Simulation summary

1. La2SiBr2 (P21/m): GGA-PBEsol density 5.57 g/cm3, N(E_F) 0.30 per eV per atom
2. Sn3P4 (P2_1/c): r2SCAN meta-GGA density 4.77 g/cm3, energy relative to competing phases 3 meV atom⁻¹, cohesive energy of the solid 3.36 eV per atom, N(E_F) 0.11 per eV per atom
3. Ba2ZrSi2O8 (P-3): r2SCAN meta-GGA density 4.20 g/cm3, energy relative to competing phases 60 meV atom⁻¹, cohesive energy of the solid 6.52 eV per atom
4. Ba3O2(O2) (Imm2): r2SCAN meta-GGA density 5.61 g/cm3, energy relative to competing phases 17 meV atom⁻¹, cohesive energy of the solid 4.95 eV per atom
5. LiAcH3 (Pm-3m): r2SCAN meta-GGA density 6.50 g/cm3, cohesive energy of the solid 2.88 eV per atom, N(E_F) 0.319 per eV per atom
6. MnNiGe (F-43m): r2SCAN meta-GGA density 7.12 g/cm3, cohesive energy of the solid 4.17 eV per atom, N(E_F) 0.49 per eV per atom
7. brannerite-type zinc metavanadate: r2SCAN meta-GGA density 4.36 g/cm3, energy relative to competing phases 4 meV atom⁻¹, cohesive energy of the solid 5.43 eV per atom; vs expt.: ZnV2O6 (C2): density = 4350 kg/m³
8. potassium tricyanomethanide (KC4N3) (P-1): r2SCAN meta-GGA density 1.50 g/cm3, energy relative to competing phases 278 meV atom⁻¹, cohesive energy of the solid 5.62 eV per atom
9. ordered SeBr1.5Cl1.5 (P-1): r2SCAN+D4 density 3.53 g/cm3, energy relative to competing phases 34 meV atom⁻¹
10. gold dioxide (AuO2) (P4_2/mnm): r2SCAN meta-GGA density 10.73 g/cm3, energy relative to competing phases 231 meV atom⁻¹, cohesive energy of the solid 2.93 eV per atom, N(E_F) 0.28 per eV per atom
11. PdPt2In2Sn (Cmmm): r2SCAN+rVV10 density 11.54 g/cm3, energy relative to competing phases 124 meV atom⁻¹, cohesive energy of the solid 4.72 eV per atom, N(E_F) 0.48 per eV per atom
12. Rb2LiRhH6 (P-3m1): r2SCAN+rVV10 density 3.26 g/cm3, energy relative to competing phases -45 meV atom⁻¹, cohesive energy of the solid 2.79 eV per atom